compound  space group  case  method  remark  result
tetragonal Zn2BaSi2  No. 139  r2SCAN-relaxed structure  PBEsol + Boltzmann transport with a constant relaxation time  the same calculation in r2SCAN missed its lab check on Hall coefficients for a constant mean free path; a component's sign depends on the scattering that is assumed  ordinary Hall coefficient R0 at 295 K in a weak field parallel to a (negative for electron-like carriers) 4.94 ×10⁻¹⁰ m³/C; ordinary weak-field Hall coefficient at 295 K with the field along the c axis (negative for electron-like carriers) -1.39 ×10⁻¹⁰ m³/C; direction-averaged ordinary low-field Hall coefficient RH at 295 K (negative for electrons) 2.83 ×10⁻¹⁰ m³/C
V_O defect in the interface region of a-HfO2 on a-Al2O3  -  0.1 Å into the amorphous Al2O3 from interface 1, total charge +2, reaction: H in the O vacancy + H on a nearby anion → the vacancy + H2  HSE06 + transition-state theory with a kT/h prefactor  one path at one site in one model; not checked against measurements  log10 kf (kf in s⁻¹, ZPE-corrected) at 125 °C 4.2; log10 kf (kf in s⁻¹, ZPE-corrected) at 400 °C 8.0; log10 of the reverse-reaction rate per second with zero-point vibrational energy correction, 125 °C -1.0; log10 of the reverse-reaction rate per second with zero-point vibrational energy correction, 400 °C 4.9
bare TiN(100)  -  reaction Mo(PhEt)2 → Mo(PhEt)* + PhEt* (Mo(PhEt)2 = bis(ethylbenzene)molybdenum) at a full inhibitor layer of acetic acid (bound by AcOH → C2H3O2* + ½ H2; 5.6 per nm²), 1.78 nm² cell  r2SCAN+rVV10  not checked against measurements; from a constrained structure, not a true saddle; its electronic state is in doubt  transition-state level, with the zero of energy at the separated reactants 6.39 eV; transition-state energy relative to the adsorbed state 6.99 eV; change in transition-state energy on inhibition, inhibited minus uninhibited, most favourable site on each surface 6.42 eV
p(2×1)-O/Mo(110) (0.5 ML, threefold hollow)  -  intact adsorbed benzotriazole, coverage 0.89 × 10¹⁴ cm⁻²  r2SCAN on r2SCAN+rVV10 geometries  -  work function (WF) of the surface with the adsorbed species 3.76 eV